DFT results

Crystal & Symmetry & Case & Method & Result & experiment \\
\hline
lithium rhenium nitride Li5ReN4 & Pmmn, no. 59 & Tc-on-Re substitution, substituted fraction x = 1/4 & PBEsol & optical absorption threshold at 10 per micron 3.000 eV; optical reflectivity at a wavelength of 589 nm 20.95 %; n at 589 nm 2.688; extinction coefficient k at 589 nm 0.000; n at 193 nm 2.265; extinction coefficient k at 193 nm 1.321 & - \\
magnesium hafnium titanium oxide MgHfTiO5 & Cmc21, no. 36 & - & DD-RSH-CAM & optical absorption threshold at 10 per micron 6.938 eV; optical reflectivity at a wavelength of 589 nm 9.061 %; n at 589 nm 1.861; extinction coefficient k at 589 nm 0.000; n at 193 nm 2.306; extinction coefficient k at 193 nm 0.000 & - \\
SnGe4C2Si & I-4, no. 82 & - & HSE06 & optical absorption threshold at 10 per micron 2.361 eV; optical reflectivity at a wavelength of 589 nm 37.45 %; n at 589 nm 4.145; extinction coefficient k at 589 nm 0.183; n at 193 nm 1.911; extinction coefficient k at 193 nm 2.663 & - \\
Zn3TeSe2 & I212121, no. 24 & - & HSE06 & optical absorption threshold at 10 per micron 3.114 eV; optical reflectivity at a wavelength of 589 nm 28.16 %; n at 589 nm 3.256; extinction coefficient k at 589 nm 0.122; n at 193 nm 1.780; extinction coefficient k at 193 nm 2.512 & - \\
orthorhombic bismuth metasilicate & Cmc21, no. 36 & - & HSE06 & optical absorption threshold at 10 per micron 5.495 eV; optical reflectivity at a wavelength of 589 nm 13.03 %; n at 589 nm 2.130; extinction coefficient k at 589 nm 0.000; n at 193 nm 2.593; extinction coefficient k at 193 nm 1.271 & - \\
Ag3ScAl2O6 & C2/m & - & BEEF-vdW & optical absorption threshold at 10 per micron 3.107 eV; optical reflectivity at a wavelength of 589 nm 20.21 %; n at 589 nm 2.633; extinction coefficient k at 589 nm 0.004; n at 193 nm 1.364; extinction coefficient k at 193 nm 0.766 & - \\
Ag2HgSiSe2Te2 & Aem2, no. 39 & - & PBEsol & optical absorption threshold at 10 per micron 1.385 eV; optical reflectivity at a wavelength of 589 nm 34.13 %; extinction coefficient k at 589 nm 1.357; n at 193 nm 1.685; extinction coefficient k at 193 nm 1.942 & - \\
KAlSeS & C2, no. 5 & - & MVS & optical absorption threshold at 10 per micron 5.191 eV; optical reflectivity at a wavelength of 589 nm 10.21 %; n at 589 nm 1.939; extinction coefficient k at 589 nm 0.000; n at 193 nm 2.645; extinction coefficient k at 193 nm 1.034 & - \\
wurtzite silicon carbide & - & - & HLE16 & optical absorption threshold at 10 per micron 5.400 eV; optical reflectivity at a wavelength of 589 nm 19.99 %; n at 589 nm 2.617; extinction coefficient k at 589 nm 0.000; n at 193 nm 4.478; extinction coefficient k at 193 nm 1.244 & refractive index 2.6686 (2H, at 500 nm) \\
strontium hafnate & P4/mbm, no. 127 & - & HSE06 & optical absorption threshold at 10 per micron 5.636 eV; optical reflectivity at a wavelength of 589 nm 12.20 %; n at 589 nm 2.073; extinction coefficient k at 589 nm 0.000; n at 193 nm 2.721; extinction coefficient k at 193 nm 0.568 & - \\
CsH2I & Pmmn, no. 59 & - & OFR2 & optical absorption threshold at 10 per micron 4.831 eV; optical reflectivity at a wavelength of 589 nm 7.808 %; n at 589 nm 1.776; extinction coefficient k at 589 nm 0.000; n at 193 nm 1.972; extinction coefficient k at 193 nm 0.924 & - \\
Ba3SiS4O & R3m, no. 160 & - & HSE06 & optical absorption threshold at 10 per micron 4.410 eV; optical reflectivity at a wavelength of 589 nm 12.43 %; n at 589 nm 2.089; extinction coefficient k at 589 nm 0.000; n at 193 nm 2.592; extinction coefficient k at 193 nm 0.905 & - \\